Computed values

## α-Al2O3(0001) (hydroxylated, bridging OH: 15.3 nm⁻²), band of the Al-O stretch of OH bonded to two Al (mixed with the antisymmetric Si-C stretch of CH3 bonded to Si; 2 modes per cell) at the reacting site before the step O-H* + O-SiMe2(NMe2)* → (O)2SiMe2* + HNMe2 (earlier: SiMe2(NMe2)2 binds at O-H and loses NMe2 as HNMe2), 1.4 nm² cell
rev-vdW-DF2 results
remark: not checked against measurements
I_IR per cell (E ⊥ surface): 25 km/mol

## β-phase Si3N4 (0001) surface with areal densities of 6.0 NH2/nm² and 6.0 NH/nm², band of the N-H stretch of hydrogen-bonded NH bonded to two Si (the higher in wavenumber of 2 such; one mode per cell) at the reacting site before the step N-H* + N-Hf(NH2)3* → (N)2Hf(NH2)2* + NH3 (earlier: HfCl4 binds at N-H and loses Cl as HCl, then NH3 replaces the grafted group's Cl with NH2, releasing HCl (three times)), 1.5 nm² cell
rev-vdW-DF2 results
remark: not checked against measurements
I_IR per cell (E ⊥ surface): 13 km/mol

## amorphous InGaZnO4 surface with 6.9 OH groups per nm², band of the O-H stretch of OH bonded to Ga and In (one mode per cell) at the reacting site before the step O-H* + Si2Cl6 → O-Si(SiCl3)Cl2* + HCl (SiCl3 = trichlorosilyl), 1.2 nm² cell
GGA-PBEsol results
remark: not checked against measurements; one small patch, and a learned potential made the glass
I_IR per cell (E ⊥ surface): 12 km/mol

## Mo(110) (clean), band of the in-plane vibration of H bonded to three Mo (mixed with the up-and-down vibration of H bonded to three Mo; the lower in wavenumber of 2 such; one mode per cell) at the reacting site before the step Cl* + H* → HCl (earlier: HCl dissociates at a bond to H), 1.1 nm² cell
rev-vdW-DF2 results
remark: not checked against measurements
I_IR per cell (E ⊥ surface): 0.4 km/mol

## α-cristobalite SiO2(101) slab bearing 4.9 single silanols (≡Si-OH) per square nanometer of surface, band of the Si-O stretch of OH bonded to Si (mixed with the bend of OH bonded to Si; motion of the slab's own bonds; 7 modes per cell) at the reacting site before the step O-SiMe3* + Al2Me6 → O-Al2Me5* + SiMe4 (earlier: SiMe3(NMe2) binds at O-H and loses NMe2 as HNMe2), 1.6 nm² cell
rev-vdW-DF2 results
remark: not checked against measurements
I_IR per cell (E ⊥ surface): 490 km/mol

## (2×1)-reconstructed Ge(100) surface with each dimer capped by one SH and one H and all SH on the same side of the row, band of the Ge-H stretch of GeH bonded to three Ge (one mode per cell) at the reacting site after the step S-H* + MoO2Cl2 → S-MoO2Cl* + HCl, 1.3 nm² cell
rev-vdW-DF2 results
remark: not checked against measurements; the product may have lower forms
I_IR per cell (E ⊥ surface): 7.8 km/mol

## aminated monoclinic HfO2(001) covered with bridging NH2 (3.8 per nm²) and bridging OH (3.8 per nm²), band of the bend of OH bonded to two Hf (the highest in wavenumber of 3 such; one mode per cell) at the reacting site after the step N-H* + HfCl4 → N-HfCl3* + HCl, 1.1 nm² cell
r2SCAN+rVV10 results
remark: not checked against measurements; the product may have lower forms
I_IR per cell (E ⊥ surface): 0.2 km/mol

## Ru(0001), with a quarter layer of O in hcp hollows (2×2), band of the C-H stretch of CH2 bonded to C and two Ru (the lower in wavenumber of 2 such; one mode per cell) at the reacting site after the step ZnEt2 → ZnEt* + Et*, 1.0 nm² cell
r2SCAN+rVV10 results
remark: not checked against measurements; the product may have lower forms
I_IR per cell (E ⊥ surface): 2.5 km/mol

## θ_O = 0.5 ML on W(110), threefold hollow sites, (2×1), band of the W-O stretch of O bonded to Hf and three W (mixed with the Hf-O stretch of O bonded to Hf and three W; Hf-O stretch of O bonded to Hf and two W; the highest in wavenumber of 3 such; one mode per cell) at the reacting site after the step HfCl4 → HfCl3* + Cl*, 1.1 nm² cell
rev-vdW-DF2 results
remark: not checked against measurements; the product may have lower forms
I_IR per cell (E ⊥ surface): 0.2 km/mol

## H-passivated Si(100)-2×1 surface made up of H–Si–Si–H dimers, band of the symmetric Si-Cl stretch of Cl bonded to Si (mixed with the Si-Si stretch of Si bonded to three Cl and Si; motion of the slab's own bonds; one mode per cell) at the reacting site after the step Si-H* + SiCl4 → Si-SiCl3* + HCl, 1.2 nm² cell
r2SCAN+rVV10 results
remark: not checked against measurements; the product may have lower forms; less sure, as it couples to atoms that were held
I_IR per cell (E ⊥ surface): 8.1 km/mol

## Al(111) (clean), band of the bend of CH bonded to two C (mixed with the C-C stretch of CH bonded to two C; the 4th highest in wavenumber of 6 such; one mode per cell) at the reacting site after the step RuCp2 → Ru(C5H5)* + C5H5*, 1.1 nm² cell
r2SCAN+rVV10 results
remark: not checked against measurements; the product may have lower forms
I_IR per cell (E ⊥ surface): 0.1 km/mol